DFT results

r²SCAN+U gives CsAcCoO₄ (space group No. 11) an average Bader volume of Cs of 37.3 Å^3, an average Bader volume of Co of 9.0 Å^3, an average Bader volume of Ac of 22.3 Å^3 and an average Bader volume of O of 17.5 Å^3.
r2SCAN meta-GGA predicts that FeIrP (space group No. 216) has an average Bader volume of Fe of 10.1 Å^3, an average Bader volume of Ir of 17.9 Å^3 and an average Bader volume of P of 12.0 Å^3.
r2SCAN meta-GGA predicts that Pd₅GaSb (space group No. 123) has an average Bader volume of Pd of 16.9 Å^3, an average Bader volume of Ga of 12.2 Å^3 and an average Bader volume of Sb of 18.8 Å^3.
r²SCAN+U gives Bi2V3(PO4)6 (space group P1) an average Bader volume of Bi of 19.4 Å^3, an average Bader volume of V of 7.1 Å^3, an average Bader volume of P of 2.8 Å^3 and an average Bader volume of O of 15.5 Å^3.
r2SCAN meta-GGA gives Ca₇Sn₃O₂ (space group No. 65) an average Bader volume of Ca of 14.6 Å^3, an average Bader volume of Sn of 49.2 Å^3 and an average Bader volume of O of 16.1 Å^3.
r2SCAN meta-GGA gives VNi₆Pt₅ (space group No. 71) an average Bader volume of V of 9.2 Å^3, an average Bader volume of Ni of 10.3 Å^3 and an average Bader volume of Pt of 16.6 Å^3.
r²SCAN+rVV10 predicts that Ba₂Au₂Sb (space group No. 12) has an average Bader volume of Ba of 28.7 Å^3, an average Bader volume of Au of 34.1 Å^3 and an average Bader volume of Sb of 36.0 Å^3.
r²SCAN+rVV10 predicts that InSn₂Te₄ (space group No. 122) has an average Bader volume of In of 23.1 Å^3, an average Bader volume of Sn of 23.8 Å^3 and an average Bader volume of Te of 41.5 Å^3.
r2SCAN meta-GGA predicts that Y₁₁Ni₄Ge₆ (space group No. 12) has an average Bader volume of Y of 17.8 Å^3, an average Bader volume of Ni of 19.8 Å^3 and an average Bader volume of Ge of 33.1 Å^3.
r2SCAN meta-GGA gives Cu₂InGaS₄ (space group No. 121) an average Bader volume of Cu of 13.9 Å^3, an average Bader volume of In of 18.5 Å^3, an average Bader volume of Ga of 12.7 Å^3 and an average Bader volume of S of 24.9 Å^3.
r²SCAN+U predicts that Ba₃MnSb₂O₉ (space group No. 15) has an average Bader volume of Ba of 23.1 Å^3, an average Bader volume of Mn of 9.3 Å^3, an average Bader volume of Sb of 9.0 Å^3 and an average Bader volume of O of 13.9 Å^3.
r²SCAN+rVV10 gives AgHgInBr4 (space group C2/m) an average Bader volume of Ag of 22.2 Å^3, an average Bader volume of Hg of 30.8 Å^3, an average Bader volume of In of 18.8 Å^3 and an average Bader volume of Br of 36.1 Å^3.